Relaxed structures from a DFT study of these cases, among others:
- a bilayer of WSiGeN4 (N-Si-N-W-N-Ge-N from the bottom) on MoSi2N4 in AbBcBbA BcCaCcB stacking; sites lettered from the bottom, anions in capitals, strained to a common lattice
- a bilayer of WSiGeN4 (N-Si-N-W-N-Ge-N from the bottom) on MoSi2N4 in AbBcBbA CaAbAaC stacking; sites lettered from the bottom, anions in capitals, strained to a common lattice
- a bilayer of WSiGeN4 (N-Si-N-W-N-Ge-N from the bottom) on MoSi2N4 midway between AbBcBbA BcCaCcB and AbBcBbA CaAbAaC stacking; sites lettered from the bottom, anions in capitals, strained to a common lattice
- a bilayer of WSiGeN4 (N-Si-N-W-N-Ge-N from the bottom) on MoSi2N4 in AbBcBbA AbBcBbA stacking; sites lettered from the bottom, anions in capitals, strained to a common lattice
- a bilayer of WSiGeN4 (N-Si-N-W-N-Ge-N from the bottom) on MoSi2N4 sliding from AbBcBbA BcCaCcB to AbBcBbA CaAbAaC stacking; sites lettered from the bottom, anions in capitals, strained to a common lattice
- a bilayer of WSiGeN4 (N-Si-N-W-N-Ge-N from the bottom) on MoSi2N4 with its upper layer shifted 1/6 of the cell's long diagonal from AbBcBbA AbBcBbA stacking; sites lettered from the bottom, anions in capitals, strained to a common lattice
- a bilayer of WSiGeN4 (N-Si-N-W-N-Ge-N from the bottom) on MoSi2N4 with its upper layer shifted 5/12 of the cell's long diagonal from AbBcBbA AbBcBbA stacking; sites lettered from the bottom, anions in capitals, strained to a common lattice
- a bilayer of WSiGeN4 (N-Si-N-W-N-Ge-N from the bottom) on MoSi2N4 with its upper layer shifted 7/12 of the cell's long diagonal from AbBcBbA AbBcBbA stacking; sites lettered from the bottom, anions in capitals, strained to a common lattice

They can include metastable forms, forms that only their symmetry keeps from distorting, and reference structures, such as a clean host or a free molecule. Many lattices were held, and may come from another functional.

A free-standing sheet (1 Ge, 4 N, 1 Si and 1 W atoms), relaxed in r2SCAN+rVV10 with the lattice free:
7
Lattice="2.5501 -1.4723 0 2.5501 1.4723 0 0 0 22" pbc="T T F"
N 0 0 7.419
Si 1.7 0 7.892
N 1.7 0 9.629
W 3.4 0 10.869
N 1.7 0 12.105
Ge 1.7 0 13.957
N 0 0 14.581

A free-standing sheet (1 Ge, 4 N, 1 Si and 1 W atoms), relaxed in r2SCAN+rVV10:
7
Lattice="2.568 -1.4723 0 2.568 1.4723 0 0 0 22" pbc="T T F"
N 0.004 0 7.425
Si 1.713 0 7.894
N 1.708 0 9.632
W 3.419 0 10.87
N 1.708 0 12.103
Ge 1.713 0 13.954
N 0.005 0 14.573

A free-standing sheet (1 Mo, 4 N and 2 Si atoms), relaxed in r2SCAN+rVV10:
7
Lattice="2.5262 -1.4585 0 2.5262 1.4585 0 0 0 21" pbc="T T F"
N 0 0 7.04
Si 1.684 0 7.524
N 1.684 0 9.261
Mo 3.368 0 10.5
N 1.684 0 11.739
Si 1.684 0 13.476
N 0 0 13.96

A free-standing sheet (1 Ge, 4 N, 1 Si and 1 W atoms), relaxed in r2SCAN+rVV10:
7
Lattice="2.5262 -1.4585 0 2.5262 1.4585 0 0 0 22" pbc="T T F"
N 0 0 7.401
Si 1.684 0 7.884
N 1.684 0 9.62
W 3.368 0 10.868
N 1.684 0 12.113
Ge 1.684 0 13.962
N 0 0 14.604

A free-standing sheet (1 Ge, 1 Mo, 8 N, 3 Si and 1 W atoms), relaxed in r2SCAN+rVV10:
14
Lattice="2.5262 -1.4585 0 2.5262 1.4585 0 0 0 32" pbc="T T F"
N 0 0 7.191
Si 1.684 0 7.676
N 1.684 0 9.412
Mo 3.368 0 10.651
N 1.684 0 11.89
Si 1.684 0 13.626
N 0 0 14.109
N 0 0 17.609
Si 1.684 0 18.091
N 1.684 0 19.826
W 3.368 0 21.074
N 1.684 0 22.318
Ge 1.684 0 24.168
N 0 0 24.809

A free-standing sheet (1 Ge, 1 Mo, 8 N, 3 Si and 1 W atoms), relaxed in r2SCAN+rVV10 with the layers' lateral shift held:
14
Lattice="2.5262 -1.4585 0 2.5262 1.4585 0 0 0 32" pbc="T T F"
N 0.01 0 7.311
Si 1.694 0 7.796
N 1.688 0 9.532
Mo 3.371 0 10.771
N 1.684 0 12.01
Si 1.672 0 13.746
N 5.039 0 14.229
N 0.855 0 17.489
Si 2.537 0 17.971
N 2.527 0 19.706
W 4.209 0 20.954
N 2.523 0 22.198
Ge 2.516 0 24.047
N 0.832 0 24.689

A free-standing sheet (1 Ge, 1 Mo, 8 N, 3 Si and 1 W atoms), relaxed in r2SCAN+rVV10:
14
Lattice="2.5262 -1.4585 0 2.5262 1.4585 0 0 0 32" pbc="T T F"
N 0 0 7.449
Si 1.684 0 7.934
N 1.684 0 9.67
Mo 3.368 0 10.909
N 1.684 0 12.148
Si 1.684 0 13.884
N 0 0 14.365
N 1.684 0 17.352
Si 3.368 0 17.833
N 3.368 0 19.568
W 0 0 20.816
N 3.368 0 22.06
Ge 3.368 0 23.909
N 1.684 0 24.551

A free-standing sheet (1 Ge, 1 Mo, 8 N, 3 Si and 1 W atoms), relaxed in r2SCAN+rVV10 with the layers' lateral shift held:
14
Lattice="2.5262 -1.4585 0 2.5262 1.4585 0 0 0 32" pbc="T T F"
N 5.049 0 7.421
Si 1.68 0 7.906
N 1.682 0 9.642
Mo 3.367 0 10.882
N 1.684 0 12.121
Si 1.689 0 13.856
N 0.005 0 14.339
N 2.101 0 17.379
Si 3.786 0 17.86
N 3.789 0 19.595
W 0.422 0 20.844
N 3.79 0 22.088
Ge 3.793 0 23.937
N 2.109 0 24.579

A free-standing sheet (1 Ge, 1 Mo, 8 N, 3 Si and 1 W atoms), relaxed in r2SCAN+rVV10 with the layers' lateral shift held:
14
Lattice="2.5262 -1.4585 0 2.5262 1.4585 0 0 0 32" pbc="T T F"
N 0 0 7.407
Si 1.684 0 7.892
N 1.684 0 9.628
Mo 3.368 0 10.867
N 1.684 0 12.106
Si 1.685 0 13.841
N 0 0 14.324
N 2.527 0 17.394
Si 4.211 0 17.875
N 4.21 0 19.61
W 0.842 0 20.858
N 4.21 0 22.103
Ge 4.21 0 23.952
N 2.526 0 24.593

A free-standing sheet (1 Ge, 1 Mo, 8 N, 3 Si and 1 W atoms), relaxed in r2SCAN+rVV10 with the layers' lateral shift held:
14
Lattice="2.5262 -1.4585 0 2.5262 1.4585 0 0 0 32" pbc="T T F"
N 0.003 0 7.421
Si 1.688 0 7.906
N 1.686 0 9.642
Mo 3.369 0 10.881
N 1.684 0 12.121
Si 1.68 0 13.856
N 5.048 0 14.339
N 2.952 0 17.38
Si 4.636 0 17.86
N 4.631 0 19.595
W 1.262 0 20.844
N 4.63 0 22.088
Ge 4.628 0 23.937
N 2.943 0 24.579

A free-standing sheet (1 Ge, 1 Mo, 8 N, 3 Si and 1 W atoms), relaxed in r2SCAN+rVV10:
14
Lattice="2.5262 -1.4585 0 2.5262 1.4585 0 0 0 32" pbc="T T F"
N 0 0 7.449
Si 1.684 0 7.933
N 1.684 0 9.669
Mo 3.368 0 10.909
N 1.684 0 12.148
Si 1.684 0 13.883
N 0 0 14.366
N 3.368 0 17.353
Si 0 0 17.833
N 0 0 19.568
W 1.684 0 20.816
N 0 0 22.061
Ge 0 0 23.91
N 3.368 0 24.551

A free-standing sheet (1 Ge, 1 Mo, 8 N, 3 Si and 1 W atoms), relaxed in r2SCAN+rVV10 with the layers' lateral shift held:
14
Lattice="2.5262 -1.4585 0 2.5262 1.4585 0 0 0 32" pbc="T T F"
N 5.043 0 7.311
Si 1.675 0 7.796
N 1.68 0 9.532
Mo 3.366 0 10.771
N 1.684 0 12.01
Si 1.696 0 13.746
N 0.013 0 14.229
N 4.197 0 17.489
Si 0.83 0 17.971
N 0.842 0 19.706
W 2.528 0 20.954
N 0.845 0 22.198
Ge 0.852 0 24.047
N 4.22 0 24.689

A free-standing sheet (1 Ge, 4 N, 1 Si and 1 W atoms), relaxed in rev-vdW-DF2 with the lattice free:
7
Lattice="2.5625 -1.4794 0 2.5625 1.4794 0 0 0 22" pbc="T T F"
N 0 0 7.401
Si 1.708 0 7.879
N 1.708 0 9.627
W 3.417 0 10.867
N 1.708 0 12.103
Ge 1.708 0 13.968
N 0 0 14.606

A free-standing sheet (1 Ge, 4 N, 1 Si and 1 W atoms), relaxed in rev-vdW-DF2:
7
Lattice="2.5804 -1.4794 0 2.5804 1.4794 0 0 0 22" pbc="T T F"
N 0.005 0 7.404
Si 1.722 0 7.878
N 1.717 0 9.627
W 3.435 0 10.864
N 1.717 0 12.097
Ge 1.721 0 13.962
N 0.005 0 14.594

A free-standing sheet (1 Mo, 4 N and 2 Si atoms), relaxed in rev-vdW-DF2:
7
Lattice="2.5377 -1.4652 0 2.5377 1.4652 0 0 0 21" pbc="T T F"
N 0 0 7.024
Si 1.692 0 7.515
N 1.692 0 9.262
Mo 3.384 0 10.5
N 1.692 0 11.738
Si 1.692 0 13.485
N 0 0 13.976

A free-standing sheet (1 Ge, 4 N, 1 Si and 1 W atoms), relaxed in rev-vdW-DF2:
7
Lattice="2.5377 -1.4652 0 2.5377 1.4652 0 0 0 22" pbc="T T F"
N 0 0 7.378
Si 1.692 0 7.868
N 1.692 0 9.614
W 3.384 0 10.863
N 1.692 0 12.107
Ge 1.692 0 13.97
N 0 0 14.626

A free-standing sheet (1 Ge, 1 Mo, 8 N, 3 Si and 1 W atoms), relaxed in rev-vdW-DF2:
14
Lattice="2.5377 -1.4652 0 2.5377 1.4652 0 0 0 32" pbc="T T F"
N 0 0 7.154
Si 1.692 0 7.645
N 1.692 0 9.391
Mo 3.384 0 10.63
N 1.692 0 11.868
Si 1.692 0 13.614
N 0 0 14.105
N 0 0 17.599
Si 1.692 0 18.088
N 1.692 0 19.834
W 3.384 0 21.083
N 1.692 0 22.327
Ge 1.692 0 24.19
N 0 0 24.846

A free-standing sheet (1 Ge, 1 Mo, 8 N, 3 Si and 1 W atoms), relaxed in rev-vdW-DF2 with the layers' lateral shift held:
14
Lattice="2.5377 -1.4652 0 2.5377 1.4652 0 0 0 32" pbc="T T F"
N 0.009 0 7.269
Si 1.701 0 7.76
N 1.696 0 9.507
Mo 3.386 0 10.745
N 1.692 0 11.983
Si 1.68 0 13.73
N 5.062 0 14.22
N 0.859 0 17.484
Si 2.55 0 17.973
N 2.539 0 19.718
W 4.228 0 20.967
N 2.535 0 22.212
Ge 2.527 0 24.075
N 0.835 0 24.731

A free-standing sheet (1 Ge, 1 Mo, 8 N, 3 Si and 1 W atoms), relaxed in rev-vdW-DF2:
14
Lattice="2.5377 -1.4652 0 2.5377 1.4652 0 0 0 32" pbc="T T F"
N 0 0 7.406
Si 1.692 0 7.896
N 1.692 0 9.643
Mo 3.384 0 10.881
N 1.692 0 12.12
Si 1.692 0 13.866
N 0 0 14.355
N 1.692 0 17.348
Si 3.384 0 17.837
N 3.384 0 19.582
W 0 0 20.831
N 3.384 0 22.076
Ge 3.384 0 23.939
N 1.692 0 24.595

A free-standing sheet (1 Ge, 1 Mo, 8 N, 3 Si and 1 W atoms), relaxed in rev-vdW-DF2 with the layers' lateral shift held:
14
Lattice="2.5377 -1.4652 0 2.5377 1.4652 0 0 0 32" pbc="T T F"
N 5.072 0 7.382
Si 1.688 0 7.872
N 1.69 0 9.619
Mo 3.383 0 10.857
N 1.692 0 12.096
Si 1.697 0 13.842
N 0.005 0 14.332
N 2.11 0 17.372
Si 3.803 0 17.86
N 3.806 0 19.606
W 0.423 0 20.855
N 3.807 0 22.099
Ge 3.811 0 23.962
N 2.119 0 24.618

A free-standing sheet (1 Ge, 1 Mo, 8 N, 3 Si and 1 W atoms), relaxed in rev-vdW-DF2 with the layers' lateral shift held:
14
Lattice="2.5377 -1.4652 0 2.5377 1.4652 0 0 0 32" pbc="T T F"
N 0 0 7.362
Si 1.691 0 7.853
N 1.691 0 9.6
Mo 3.383 0 10.838
N 1.691 0 12.076
Si 1.693 0 13.823
N 0.001 0 14.312
N 2.538 0 17.392
Si 4.231 0 17.88
N 4.229 0 19.626
W 0.846 0 20.874
N 4.229 0 22.119
Ge 4.229 0 23.982
N 2.537 0 24.638

A free-standing sheet (1 Ge, 1 Mo, 8 N, 3 Si and 1 W atoms), relaxed in rev-vdW-DF2 with the layers' lateral shift held:
14
Lattice="2.5377 -1.4652 0 2.5377 1.4652 0 0 0 32" pbc="T T F"
N 0.003 0 7.382
Si 1.695 0 7.873
N 1.693 0 9.619
Mo 3.384 0 10.858
N 1.692 0 12.096
Si 1.688 0 13.842
N 5.071 0 14.332
N 2.966 0 17.373
Si 4.658 0 17.86
N 4.653 0 19.606
W 1.268 0 20.855
N 4.651 0 22.099
Ge 4.648 0 23.962
N 2.956 0 24.618

A free-standing sheet (1 Ge, 1 Mo, 8 N, 3 Si and 1 W atoms), relaxed in rev-vdW-DF2:
14
Lattice="2.5377 -1.4652 0 2.5377 1.4652 0 0 0 32" pbc="T T F"
N 0 0 7.406
Si 1.692 0 7.897
N 1.692 0 9.643
Mo 3.384 0 10.881
N 1.692 0 12.12
Si 1.692 0 13.866
N 0 0 14.356
N 3.384 0 17.349
Si 0 0 17.836
N 0 0 19.582
W 1.692 0 20.831
N 0 0 22.075
Ge 0 0 23.938
N 3.384 0 24.594

A free-standing sheet (1 Ge, 1 Mo, 8 N, 3 Si and 1 W atoms), relaxed in rev-vdW-DF2 with the layers' lateral shift held:
14
Lattice="2.5377 -1.4652 0 2.5377 1.4652 0 0 0 32" pbc="T T F"
N 5.067 0 7.269
Si 1.683 0 7.76
N 1.688 0 9.506
Mo 3.382 0 10.745
N 1.692 0 11.983
Si 1.703 0 13.729
N 0.012 0 14.22
N 4.216 0 17.484
Si 0.833 0 17.973
N 0.845 0 19.719
W 2.539 0 20.968
N 0.849 0 22.212
Ge 0.857 0 24.075
N 4.241 0 24.731

A free-standing sheet (1 Ge, 4 N, 1 Si and 1 W atoms), relaxed in optB86b-vdW with the lattice free:
7
Lattice="2.5612 -1.4787 0 2.5612 1.4787 0 0 0 22" pbc="T T F"
N 0 0 7.398
Si 1.707 0 7.879
N 1.707 0 9.627
W 3.415 0 10.868
N 1.707 0 12.104
Ge 1.707 0 13.968
N 0 0 14.607

A free-standing sheet (1 Ge, 4 N, 1 Si and 1 W atoms), relaxed in optB86b-vdW:
7
Lattice="2.5791 -1.4787 0 2.5791 1.4787 0 0 0 22" pbc="T T F"
N 0.005 0 7.402
Si 1.721 0 7.879
N 1.716 0 9.628
W 3.434 0 10.865
N 1.716 0 12.098
Ge 1.72 0 13.963
N 0.005 0 14.596

A free-standing sheet (1 Mo, 4 N and 2 Si atoms), relaxed in optB86b-vdW:
7
Lattice="2.5369 -1.4647 0 2.5369 1.4647 0 0 0 21" pbc="T T F"
N 0 0 7.021
Si 1.691 0 7.514
N 1.691 0 9.261
Mo 3.382 0 10.5
N 1.691 0 11.739
Si 1.691 0 13.486
N 0 0 13.979

A free-standing sheet (1 Ge, 4 N, 1 Si and 1 W atoms), relaxed in optB86b-vdW:
7
Lattice="2.5369 -1.4647 0 2.5369 1.4647 0 0 0 22" pbc="T T F"
N 0 0 7.376
Si 1.691 0 7.868
N 1.691 0 9.615
W 3.382 0 10.864
N 1.691 0 12.109
Ge 1.691 0 13.971
N 0 0 14.628

A free-standing sheet (1 Ge, 1 Mo, 8 N, 3 Si and 1 W atoms), relaxed in optB86b-vdW:
14
Lattice="2.5369 -1.4647 0 2.5369 1.4647 0 0 0 32" pbc="T T F"
N 0 0 7.156
Si 1.691 0 7.649
N 1.691 0 9.396
Mo 3.382 0 10.635
N 1.691 0 11.873
Si 1.691 0 13.62
N 0 0 14.114
N 0 0 17.593
Si 1.691 0 18.085
N 1.691 0 19.831
W 3.382 0 21.08
N 1.691 0 22.325
Ge 1.691 0 24.187
N 0 0 24.844

A free-standing sheet (1 Ge, 1 Mo, 8 N, 3 Si and 1 W atoms), relaxed in optB86b-vdW with the layers' lateral shift held:
14
Lattice="2.5369 -1.4647 0 2.5369 1.4647 0 0 0 32" pbc="T T F"
N 0.009 0 7.268
Si 1.701 0 7.761
N 1.695 0 9.508
Mo 3.385 0 10.747
N 1.691 0 11.986
Si 1.679 0 13.732
N 5.06 0 14.226
N 0.859 0 17.481
Si 2.549 0 17.972
N 2.538 0 19.719
W 4.227 0 20.968
N 2.534 0 22.213
Ge 2.526 0 24.075
N 0.834 0 24.732

A free-standing sheet (1 Ge, 1 Mo, 8 N, 3 Si and 1 W atoms), relaxed in optB86b-vdW:
14
Lattice="2.5369 -1.4647 0 2.5369 1.4647 0 0 0 32" pbc="T T F"
N 0 0 7.404
Si 1.691 0 7.897
N 1.691 0 9.644
Mo 3.382 0 10.883
N 1.691 0 12.121
Si 1.691 0 13.868
N 0 0 14.36
N 1.691 0 17.346
Si 3.382 0 17.837
N 3.382 0 19.583
W 0 0 20.832
N 3.382 0 22.077
Ge 3.382 0 23.939
N 1.691 0 24.596

A free-standing sheet (1 Ge, 1 Mo, 8 N, 3 Si and 1 W atoms), relaxed in optB86b-vdW with the layers' lateral shift held:
14
Lattice="2.5369 -1.4647 0 2.5369 1.4647 0 0 0 32" pbc="T T F"
N 5.07 0 7.381
Si 1.687 0 7.874
N 1.689 0 9.621
Mo 3.381 0 10.86
N 1.691 0 12.098
Si 1.697 0 13.845
N 0.006 0 14.337
N 2.109 0 17.369
Si 3.801 0 17.86
N 3.805 0 19.606
W 0.423 0 20.855
N 3.806 0 22.1
Ge 3.81 0 23.962
N 2.118 0 24.619

A free-standing sheet (1 Ge, 1 Mo, 8 N, 3 Si and 1 W atoms), relaxed in optB86b-vdW with the layers' lateral shift held:
14
Lattice="2.5369 -1.4647 0 2.5369 1.4647 0 0 0 32" pbc="T T F"
N 0 0 7.361
Si 1.691 0 7.854
N 1.691 0 9.601
Mo 3.382 0 10.84
N 1.691 0 12.078
Si 1.692 0 13.825
N 0.001 0 14.318
N 2.537 0 17.389
Si 4.229 0 17.88
N 4.228 0 19.626
W 0.845 0 20.875
N 4.228 0 22.12
Ge 4.228 0 23.982
N 2.536 0 24.639

A free-standing sheet (1 Ge, 1 Mo, 8 N, 3 Si and 1 W atoms), relaxed in optB86b-vdW with the layers' lateral shift held:
14
Lattice="2.5369 -1.4647 0 2.5369 1.4647 0 0 0 32" pbc="T T F"
N 0.003 0 7.381
Si 1.695 0 7.874
N 1.693 0 9.621
Mo 3.383 0 10.86
N 1.691 0 12.098
Si 1.687 0 13.845
N 5.069 0 14.338
N 2.965 0 17.369
Si 4.657 0 17.86
N 4.651 0 19.606
W 1.268 0 20.855
N 4.65 0 22.1
Ge 4.646 0 23.962
N 2.955 0 24.619

A free-standing sheet (1 Ge, 1 Mo, 8 N, 3 Si and 1 W atoms), relaxed in optB86b-vdW:
14
Lattice="2.5369 -1.4647 0 2.5369 1.4647 0 0 0 32" pbc="T T F"
N 0 0 7.404
Si 1.691 0 7.897
N 1.691 0 9.644
Mo 3.382 0 10.883
N 1.691 0 12.121
Si 1.691 0 13.868
N 0 0 14.361
N 3.382 0 17.347
Si 0 0 17.836
N 0 0 19.583
W 1.691 0 20.832
N 0 0 22.077
Ge 0 0 23.939
N 3.382 0 24.596

A free-standing sheet (1 Ge, 1 Mo, 8 N, 3 Si and 1 W atoms), relaxed in optB86b-vdW with the layers' lateral shift held:
14
Lattice="2.5369 -1.4647 0 2.5369 1.4647 0 0 0 32" pbc="T T F"
N 5.065 0 7.268
Si 1.682 0 7.761
N 1.687 0 9.508
Mo 3.38 0 10.747
N 1.691 0 11.986
Si 1.703 0 13.732
N 0.013 0 14.226
N 4.214 0 17.481
Si 0.833 0 17.972
N 0.845 0 19.719
W 2.538 0 20.968
N 0.848 0 22.213
Ge 0.857 0 24.075
N 4.24 0 24.732

A free-standing sheet (1 Ge, 4 N, 1 Si and 1 W atoms), relaxed in LDA with the lattice free:
7
Lattice="2.5396 -1.4662 0 2.5396 1.4662 0 0 0 22" pbc="T T F"
N 0 0 7.438
Si 1.693 0 7.909
N 1.693 0 9.644
W 3.386 0 10.87
N 1.693 0 12.093
Ge 1.693 0 13.939
N 0 0 14.559

A free-standing sheet (1 Ge, 4 N, 1 Si and 1 W atoms), relaxed in LDA:
7
Lattice="2.5574 -1.4662 0 2.5574 1.4662 0 0 0 22" pbc="T T F"
N 0.005 0 7.446
Si 1.706 0 7.913
N 1.701 0 9.649
W 3.404 0 10.872
N 1.701 0 12.092
Ge 1.706 0 13.938
N 0.006 0 14.552

A free-standing sheet (1 Mo, 4 N and 2 Si atoms), relaxed in LDA:
7
Lattice="2.5156 -1.4524 0 2.5156 1.4524 0 0 0 21" pbc="T T F"
N 0 0 7.059
Si 1.677 0 7.543
N 1.677 0 9.277
Mo 3.354 0 10.5
N 1.677 0 11.723
Si 1.677 0 13.457
N 0 0 13.941

A free-standing sheet (1 Ge, 4 N, 1 Si and 1 W atoms), relaxed in LDA:
7
Lattice="2.5156 -1.4524 0 2.5156 1.4524 0 0 0 22" pbc="T T F"
N 0 0 7.42
Si 1.677 0 7.902
N 1.677 0 9.636
W 3.354 0 10.871
N 1.677 0 12.102
Ge 1.677 0 13.946
N 0 0 14.585

A free-standing sheet (1 Ge, 1 Mo, 8 N, 3 Si and 1 W atoms), relaxed in LDA:
14
Lattice="2.5156 -1.4524 0 2.5156 1.4524 0 0 0 32" pbc="T T F"
N 0 0 7.155
Si 1.677 0 7.639
N 1.677 0 9.373
Mo 3.354 0 10.596
N 1.677 0 11.82
Si 1.677 0 13.554
N 0 0 14.037
N 0 0 17.68
Si 1.677 0 18.163
N 1.677 0 19.896
W 3.354 0 21.131
N 1.677 0 22.362
Ge 1.677 0 24.206
N 0 0 24.845

A free-standing sheet (1 Ge, 1 Mo, 8 N, 3 Si and 1 W atoms), relaxed in LDA with the layers' lateral shift held:
14
Lattice="2.5156 -1.4524 0 2.5156 1.4524 0 0 0 32" pbc="T T F"
N 0.006 0 7.305
Si 1.683 0 7.789
N 1.68 0 9.523
Mo 3.356 0 10.746
N 1.677 0 11.97
Si 1.669 0 13.704
N 5.022 0 14.187
N 0.847 0 17.531
Si 2.523 0 18.013
N 2.516 0 19.746
W 4.192 0 20.981
N 2.514 0 22.212
Ge 2.508 0 24.056
N 0.831 0 24.695

A free-standing sheet (1 Ge, 1 Mo, 8 N, 3 Si and 1 W atoms), relaxed in LDA:
14
Lattice="2.5156 -1.4524 0 2.5156 1.4524 0 0 0 32" pbc="T T F"
N 0 0 7.482
Si 1.677 0 7.966
N 1.677 0 9.7
Mo 3.354 0 10.923
N 1.677 0 12.146
Si 1.677 0 13.88
N 0 0 14.362
N 1.677 0 17.355
Si 3.354 0 17.836
N 3.354 0 19.57
W 0 0 20.805
N 3.354 0 22.036
Ge 3.354 0 23.88
N 1.677 0 24.519

A free-standing sheet (1 Ge, 1 Mo, 8 N, 3 Si and 1 W atoms), relaxed in LDA with the layers' lateral shift held:
14
Lattice="2.5156 -1.4524 0 2.5156 1.4524 0 0 0 32" pbc="T T F"
N 5.028 0 7.455
Si 1.674 0 7.939
N 1.676 0 9.673
Mo 3.353 0 10.896
N 1.677 0 12.119
Si 1.682 0 13.853
N 0.005 0 14.335
N 2.092 0 17.382
Si 3.77 0 17.863
N 3.773 0 19.597
W 0.419 0 20.831
N 3.774 0 22.063
Ge 3.777 0 23.907
N 2.1 0 24.546

A free-standing sheet (1 Ge, 1 Mo, 8 N, 3 Si and 1 W atoms), relaxed in LDA with the layers' lateral shift held:
14
Lattice="2.5156 -1.4524 0 2.5156 1.4524 0 0 0 32" pbc="T T F"
N 0 0 7.427
Si 1.677 0 7.911
N 1.677 0 9.645
Mo 3.354 0 10.868
N 1.677 0 12.091
Si 1.678 0 13.825
N 0 0 14.308
N 2.516 0 17.41
Si 4.194 0 17.891
N 4.192 0 19.625
W 0.838 0 20.859
N 4.192 0 22.091
Ge 4.192 0 23.935
N 2.515 0 24.574

A free-standing sheet (1 Ge, 1 Mo, 8 N, 3 Si and 1 W atoms), relaxed in LDA with the layers' lateral shift held:
14
Lattice="2.5156 -1.4524 0 2.5156 1.4524 0 0 0 32" pbc="T T F"
N 0.003 0 7.455
Si 1.68 0 7.939
N 1.678 0 9.673
Mo 3.355 0 10.896
N 1.677 0 12.119
Si 1.674 0 13.853
N 5.027 0 14.336
N 2.94 0 17.383
Si 4.617 0 17.863
N 4.612 0 19.597
W 1.257 0 20.831
N 4.611 0 22.063
Ge 4.608 0 23.907
N 2.931 0 24.546

A free-standing sheet (1 Ge, 1 Mo, 8 N, 3 Si and 1 W atoms), relaxed in LDA:
14
Lattice="2.5156 -1.4524 0 2.5156 1.4524 0 0 0 32" pbc="T T F"
N 0 0 7.481
Si 1.677 0 7.965
N 1.677 0 9.699
Mo 3.354 0 10.922
N 1.677 0 12.146
Si 1.677 0 13.88
N 0 0 14.363
N 3.354 0 17.356
Si 0 0 17.836
N 0 0 19.57
W 1.677 0 20.805
N 0 0 22.036
Ge 0 0 23.88
N 3.354 0 24.519

A free-standing sheet (1 Ge, 1 Mo, 8 N, 3 Si and 1 W atoms), relaxed in LDA with the layers' lateral shift held:
14
Lattice="2.5156 -1.4524 0 2.5156 1.4524 0 0 0 32" pbc="T T F"
N 5.025 0 7.305
Si 1.671 0 7.789
N 1.675 0 9.523
Mo 3.353 0 10.746
N 1.677 0 11.97
Si 1.685 0 13.704
N 0.008 0 14.187
N 4.184 0 17.531
Si 0.83 0 18.013
N 0.838 0 19.746
W 2.517 0 20.981
N 0.84 0 22.212
Ge 0.846 0 24.056
N 4.2 0 24.695

A free-standing sheet (1 Ge, 1 Mo, 8 N, 3 Si and 1 W atoms), relaxed in r2SCAN+rVV10 with the layers' lateral shift held:
14
Lattice="2.5262 -1.4585 0 2.5262 1.4585 0 0 0 32" pbc="T T F"
N 2.526 1.448 7.369
Si 1.684 -0.01 7.854
N 1.684 -0.005 9.59
Mo 3.368 -0.003 10.829
N 1.684 0 12.068
Si 1.685 0.013 13.804
N 2.527 -1.444 14.287
N 2.527 0.351 17.431
Si 4.211 0.352 17.912
N 4.21 0.364 19.647
W 0.842 0.366 20.896
N 4.21 0.368 22.14
Ge 4.21 0.375 23.989
N 2.526 0.375 24.631
